Simulation summary

Mo(CO) on O-precovered Mo(110) (8.0 O/nm²), 1.12 nm² of surface per periodic cell by optB88-vdW//rev-vdW-DF2 (remark: the same calculation in rev-vdW-DF2 missed its lab check on clean surfaces; the layer rearranges into a higher form than its reference, and a lower one may exist) => formation energy (against Mo(s), CH4(g), H2O(g) and H2(g)) 2.44 eV, change in adsorption energy from the clean surface (positive if weaker) 0.85 eV
bare RuAl (110) substrate, surface Al atom (bonded to 6 Ru and 3 Al, and to O of the adsorbate; level with the adsorbate-free surface's top heavy atom) beside reacted N2O (split into N2 (on Ru) and O (on Al and Ru)), areal coverage of 1.00 per square nanometer by PBEsol ΔSCF on r2SCAN+rVV10 geometries (remark: its lab check passed, but had no case like this; other products may be lower) => core-level Al 2p3/2 binding-energy shift (relative to the substrate's own line) 0.44 eV
(2×1)-reconstructed Si(100) carrying one Cl on every dimer atom, etch step (*Si)2SiCl2 → the surface without it + SiCl2(g) (SiCl2 leaving; once the site has reacted with 1 Cl2), simulation cell with a 1.18 nm² cross-section parallel to the surface by HSE06-D3(BJ)//r2SCAN+rVV10 (remark: not checked against measurements; includes the strain of a crowded layer) => reaction energy (to the adsorbed products, before desorption) 1.37 eV
clean a-InGaZnO4 slab, N atom (bonded to 2 C and Hf, and to Ga of the surface) of intact adsorbed Hf(NMe2)4, areal coverage of 0.86 per square nanometer by r2SCAN on r2SCAN+rVV10 geometries (remark: one small patch, and a learned potential made the glass; partly dissociated, with a bond stretched by over 18%) => Bader charge of N (ground state) -1.28 e, Bader charge of N (with the core hole, counting its charge) -1.21 e, adsorbate's gain of Bader electrons with the core hole (which overstates the charge transfer) 0.24
an O vacancy near the interface of Al2O3 on Si(001), 6.7 Å into the amorphous Al2O3 from interface 1, the upper (001) face of Si against Al2O3, at a site bonded to 3 Al by HISS (remark: one site in one model; includes a wider rearrangement of the stack; not converged with the cell's size; a lower structure may be missing; the same calculation in HSE06 missed its lab check) => transition level above valence band of Si (+2/0) 0.73 eV
H12Si108 model of a-Si:H with 10% H, one CH4 molecule, static geometry at the minimum-energy site of one simulation cell, centre 2.51 Å from the closest atom of the guest-free glass, closest contact H···H = 2.25 Å by r2SCAN+rVV10 (remark: a learned potential made the glass) => harmonic wavenumber of the guest with the glass held still (13th highest mode) 180 cm-1, harmonic wavenumber of the guest with the glass held still (14th highest mode) 130 cm-1
CH2N(a) → CH2(a) + N(a) on the Si-terminated (10-12) face of NbSi2 by rev-vdW-DF2 (remark: this method missed its lab check; the surface itself rearranges) => activation barrier from the adsorbed reactant 0.91 eV
Ru on Hf's site in free-standing monolayer 1T-HfS2 by rev-vdW-DF2 (remark: such values missed their lab check) => transition level above valence band (-1/-2) 1.00 eV, transition level below conduction band (-1/-2) 0.22 eV, transition level relative to the vacuum level (-1/-2) -5.52 eV
amorphous Al2O3 with 7.2 OH per nm², Cl atom (bonded to Ti; one of 4 alike) of intact adsorbed TiCl4, coverage 0.90 per nm² by PBEsol ΔSCF on r2SCAN+rVV10 geometries (remark: its lab check passed, but had no case like this; one small patch, and a learned potential made the glass; the surface is metastable, as it has a lower form) => core-level Cl 2p3/2 binding energy (from the vacuum level of the adsorbate-free surface, calibrated to one measured line) 203.61 eV
Cu2O(100) with a bridging OH density of 5.6 nm⁻², as a model of the native oxide on Cu, reaction [C6H6N]* + MoCl5 → Cl* + [C6H6N]MoCl4 at a full inhibitor layer of aniline (bound by aniline + OH* → C6H6N* + H2O; 4.2 per nm²), less one molecule per cell,, 1.43 nm² supercell, gas pressure 10 Pa by transition-state theory on HSE06-D3(BJ)//r2SCAN+rVV10 (remark: not checked against measurements; a structure isn't fully relaxed; from a constrained structure, not a true saddle; its electronic state is in doubt; the adsorbed precursor is ionized, so this holds only at about one per cell; with estimated vibrations) => log10 of the rate constant of the reaction from the adsorbed state in s⁻¹ (400 °C) -1.9
MoSi2 (I4/mmm), Nb on Mo's site at the stacking fault on (110), with a shift of 1/4[1-11] by PBEsol on r2SCAN geometries (remark: not checked against measurements) => segregation energy (on the site nearest the fault plane, negative if bound) -0.006 eV, segregation energy (on the lowest site near the fault, negative if bound) -0.088 eV
amorphous Si3N4 with 4.3 NH2 and 4.3 NH per nm², reaction Mo(NtBu)2(NMe2)2 → MoC12H30N4* (in which the surface's N-Si bond parts; Mo(NtBu)2(NMe2)2 = bis(tert-butylimido)bis(dimethylamido)molybdenum), 2.33 nm² cell by ωB97M-V//r2SCAN+rVV10 (remark: r2SCAN+rVV10 missed its lab check on barriers; its edge-sharing tetrahedra may be unusually reactive; one patch of a glass that a learned potential made; the slab has a lower form) => activation barrier (from the adsorbed state) 1.32 eV, transition-state energy (relative to the separated reactants) 0.11 eV
CoCl2(10-14), reaction Co* + 2 Cl* + 2 PEt3(g) → Co vacancy + CoCl2(PEt3)2(g) at a top Co atom (originally bonded to 5 Cl), simulation cell with a 1.49 nm² cross-section parallel to the surface by rev-vdW-DF2//r2SCAN+rVV10 (remark: not checked against measurements; another spin state is close in energy; its electronic state is in doubt) => overall reaction energy per atom removed -0.91 eV
α-quartz SiO2, Al_{Si} center, charge +1, spin 1, about C2 symmetry, nucleus: Al with 4 O at 1.67 to 1.80 Å, part of the defect, 1.8 Å from the atom with the most spin by r2SCAN on HSE06 geometries (remark: HSE06, which gave the structure, may spread the hole too far; the isotropic part lacks core polarization) => isotropic ²⁷Al hyperfine coupling a -23.4 MHz, axial ²⁷Al hyperfine coupling b (A∥ = a + 2b) -0.41 MHz
gas-phase reaction SiH(NMe2)3 → Si(NMe2)2 + HNMe2 by PBE0-D3(BJ) (remark: not checked against measurements) => activation enthalpy at 298 K (one step) 283.0 kJ/mol, activation entropy at 298 K and 1 bar (one step) 6 J/(mol K)
RuSi (Pm-3m), S hopping between interstitial positions by r2SCAN (remark: not checked against measurements; the small cell strains the interstitial, raising its energy; the small cell strains the saddle, raising its energy) => migration barrier for diffusion in three dimensions (without zero-point energy) 1.08 eV, migration barrier for diffusion in three dimensions (with zero-point energy) 1.07 eV
metal-insulator-metal stack (monoclinic HfO2(001), Ti3AlC(001) electrodes), O atom (bonded to 3 Hf at 1.99 to 2.12 Å; 3.0 Å from the defect's centre; 4.3 Å into the monoclinic HfO2(001) from the electrode's outer plane) at Al on Hf's site (2.8 Å into the monoclinic HfO2(001) from the electrode's outer plane) in a stack by r2SCAN ΔSCF (remark: atoms' shifts narrowly missed their lab check; one small model of the interface; the stack's own moments are left out) => core-level O 1s binding-energy shift (relative to the same atom without the defect) -0.65 eV
the gas-phase dissociation HfF(NH3) → Hf(NH3) + F by B2GP-PLYP-D3(BJ)//ωB97X-D3(BJ) (remark: not checked against measurements) => bond dissociation energy at 0 K 7.23 eV
single Ir adatom at an Mn-substituted B-type step of Ir(111), with every second edge atom replaced by Mn by PBEsol (remark: the same calculation in r2SCAN+rVV10 missed its lab check on barriers; the adatom is metastable, as it's lower once it enters or rearranges the surface; the added element's arrangement is assumed) => hopping barrier on the upper terrace 0.395 eV, hopping barrier along the step's foot 0.782 eV, barrier for descending the step by a hop, from its upper edge 0.723 eV, Ehrlich-Schwoebel barrier by a hop (descent saddle less terrace saddle) 0.059 eV, barrier for descending the step by exchange, from its upper edge 0.195 eV, Ehrlich-Schwoebel barrier by exchange (descent saddle less terrace saddle) -0.470 eV
HfC (Fm-3m), H hopping between interstitial positions, in H2 at 1 bar, quantum tunnelling not included, treated as a dilute solid solution with no compound phases by RPBE + harmonic transition-state theory on rescaled r2SCAN geometries and vibrations (remark: not checked against measurements) => log10 of the permeability in atoms/(m s) (100 °C) -2.7, log10 of the permeability in atoms/(m s) (400 °C) 6.9, log10 of the permeability in atoms/(m s) (800 °C) 11.4
Cs (P63/mmc), r2SCAN structure by r2SCAN+SOC + Boltzmann transport with a constant mean free path (remark: not checked against measurements) => transverse orbital magnetoresistance Δρ/ρ (averaged over three axes, with field times mean free path at 100 T nm) 0.89 %, transverse orbital magnetoresistance Δρ/ρ (averaged over three axes, with field times mean free path at 1000 T nm) 12 %, longitudinal orbital magnetoresistance Δρ/ρ (averaged over three axes, with field times mean free path at 100 T nm) 0.042 %, longitudinal orbital magnetoresistance Δρ/ρ (averaged over three axes, with field times mean free path at 1000 T nm) 0.59 %
short-circuited Mo(110)/Hf0.5Zr0.5O2(001)/Mo(110) capacitor with a polar Pca2_1 film, up-polarized monodomain film of 8 cation planes, chemically ordered, abrupt contacts, mismatch taken up by straining the bcc Mo, cubic fluorite as the zero of P, top contact with a complete La layer replacing the outermost cations and 1/2 O missing per cation replaced by r2SCAN+rVV10 (remark: not checked against measurements) => out-of-plane polarization in the film's middle as a share of the bulk's 97 %
interstitial H near the interface of Al2O3 on GaN(0001), 4.6 Å into the amorphous Al2O3 from interface 2, the N face, (000-1), of GaN against Al2O3, bonded to 1 O at charge +1, bonded to 1 Al at charge -1 by HISS (remark: one site in one model; its depth differs with its charge; the same calculation in HSE06 missed its lab check) => effective correlation energy U (charge 0) -3.61 eV
gas-phase dissociative electron attachment e⁻ + Rh(acac)3 → Rh(acac)2 + acac⁻, acac: acetylacetonato by ωB97M-V//ωB97X-D3(BJ) (remark: not checked against measurements) => thermochemical threshold energy at 0 K 0.13 eV
gaseous MoH(CO)3⁺, singlet, cation of: tricarbonylhydridomolybdenum by ωB97X-D3(BJ) => Hirshfeld charge on the Mo atom 0.76 e, Hirshfeld charge on the H atom 0.02 e, Hirshfeld charge on each carbonyl ligand 0.07 e
initially bare Al(100), after adsorbing 0.8 F per nm², 1.27 nm² cell by r2SCAN+rVV10 => number of broken back bonds in the cell 0.0
interstitial oxygen in a stack of amorphous ZrO2 sandwiched between Pt(111) electrodes, 3.7 Å deep in the electrode from interface 1, areal density 9.9×10¹³ cm⁻² by PBEsol (remark: one site in one model; only its sign was checked against measurements) => shift of the electron barrier (positive if the effective work function rises) -0.10 eV
reaction TaH(Cp)* → Ta(Cp)* + H* on Si-terminated TaSi2(10-12) by harmonic transition-state theory on r2SCAN+rVV10//rev-vdW-DF2 (remark: the same calculation in rev-vdW-DF2 missed its lab check on barriers) => log10 of the forward rate constant in s⁻¹ (200 °C) 7.2, log10 of the forward rate constant in s⁻¹ (300 °C) 8.3, log10 of the forward rate constant in s⁻¹ (400 °C) 9.1, log10 of the backward rate constant in s⁻¹ (300 °C, per site at unit coverages) 8.1
YH(OH)⁺ formation from gas-phase YH2(OH) (e⁻ + YH2(OH) → YH(OH)⁺ + H + 2e⁻) by B2GP-PLYP-D3(BJ)//ωB97X-D3(BJ) (remark: not checked against measurements) => thermochemical threshold energy at 0 K 8.80 eV
amorphous multicomponent oxide with In, Ga and Zn cations in a mole ratio of 1:1:4, H atom (neighbours Zn at 1.74 Å (which has 3 O), Zn at 1.77 Å (3 O), Zn at 2.15 Å (3 O); nearest O at 2.95 and 3.02 Å) at an O vacancy holding one H (charge +1; as H on metal; the missing O was bonded to 4 Zn; nearest metals Zn at 2.0 Å, Zn at 2.0 Å, Zn at 2.0 Å, Zn at 3.0 Å and Zn at 3.4 Å) by HSE06 on r2SCAN geometries (remark: such values missed their lab check, which had only other elements; a learned potential made the glass) => quadrupole coupling C_Q of ²H -0.039 MHz, field-gradient asymmetry η 0.53
single Bi atom on suspended graphene with a one-ring pore (six C atoms removed) and N substituted at its 6 rim sites, adsorbed state, relaxed by r2SCAN+rVV10 (remark: this method missed its lab check) => distance from the sheet's mid-plane 0.00 Å
the gas-phase oxidative addition Ru(PhEt) + HI → RuH(PhEt)I, PhEt: ethylbenzene by ωB97X-D3(BJ) => I-H distance (broken bond, in the product) 2.92 Å, I-H Mayer bond order (broken bond, in the product) 0.02, Ru-I distance (new bond in the product) 2.57 Å, Ru-I Mayer bond order (new bond in the product) 0.98, Ru-H distance (new bond in the product) 1.60 Å, Ru-H Mayer bond order (new bond in the product) 0.91